We ran PET-OMat-S (machine-learned potential) on HfZrN (space group Pmn21, No. 31) (remark: doubtful: the cell is unstable against strain in DFT) and found that its shear modulus (VRH average) is 87.15 GPa, its aggregate Young's modulus Y (VRH) is 224.3 GPa, its Poisson's ratio (Hill) is 0.287, its longitudinal acoustic velocity (polycrystalline average) is 5.425 km/s, its v_t (polycrystal) is 2.966 km/s and its θ_D from elastic constants is 392.0 K.
We ran PBEsol on C substituting for N (next to 6 Hf) in Hf2Zr2N3 (space group R3m) (1 in 12) (remark: doubtful) and found that its density of electronic states g(E) within roughly 0.4 eV on either side of the Fermi level is 0.436 states/eV per atom.
When the (111) surface of CrAu3 (space group Pm-3m) (9.3 Å film) is calculated with r²SCAN, the work function φ is 4.89 eV.
We ran PBE+D3(BJ) on an isolated sheet of PdTa2S4Se2 (space group C2/m, No. 12) (layer count 1) and found that its cleavage energy E_cl is 0.52 J m-2.
We ran EAM (force field) on the (100) face of PtNi4 (space group C2/m, No. 12) (10.8 Å thin film) and found that its surface energy is 2.28 J m-2.
When YAlSi (space group Cmcm, No. 63) is calculated with LDA (remark: doubtful: it includes the strain energy of another functional's geometry), the heat of formation is -0.69 eV per atom.
We ran HSE06@PBE on the (100) face of Ga2AlP3 (space group Imm2, No. 44) (3.9 Å thin film) and found that its ionization energy is 6.22 eV.
We ran PET-OMAD-S (machine-learned potential) on the (010) surface of AgAu2 (space group Immm) (10.2 Å film) and found that its surface energy is 1.18 J m-2.
We ran PBE on Ti2SnSiO8 (space group I-4m2, No. 119) and found that its mean clamped-ion dielectric constant is 6.386, its long-wavelength refractive index n_∞ averaged over polarisation directions is 2.527 and its refractive index difference n_e − n_o is 0.010.
When the (010) face of Y2Re2AlSb (space group Amm2, No. 38) (4.2 Å thin film) is calculated with PBEsol, the average distance from each atom to its closest neighbor is 2.668 Å, the film thickness measured between the outermost atomic centers is 3.954 Å and the closest atom–atom distance is 2.386 Å.
When Fe2CoNi (space group Cmcm, No. 63) is calculated with PET-OMat-S (machine-learned potential) (remark: without LO-TO splitting), the highest phonon wavenumber at q = 0 (without LO–TO splitting) is 287 cm^-1.
When Ti3Ta2Nb3C4 (space group P3m1, No. 156) is calculated with PET-OMAD-S (machine-learned potential), the shear modulus (VRH average) is 82.44 GPa, the aggregate Young's modulus Y (VRH) is 214.1 GPa, the C11 is 361.0 GPa, the C12 is 91.00 GPa, the C13 is 95.93 GPa and the C33 is 310.5 GPa.
When the (110) face of rock-salt strontium sulphide (12.9 Å thin film) is calculated with PBE0@PBE, the conduction band minimum below the vacuum level is 1.39 eV.
We ran PBEsol on M-type LuTaO4 (space group C2/c) and found that its a is 6.883 Å, its lattice constant b is 10.79 Å and its lattice parameter c is 5.017 Å.
When CoNiGeSi (space group P21/m) is calculated with MACE-MPA-0 (machine-learned potential), the lowest q = 0 optical phonon frequency ν_opt (minus sign if imaginary) is 122.5 cm^-1.
In experiments on NbC (Fm-3m), the work function is 4.02 eV (298 K). When the (001) surface of rock-salt NbC (space group Fm-3m) (4.5 Å film) is calculated with r²SCAN, the work function φ is 3.31 eV.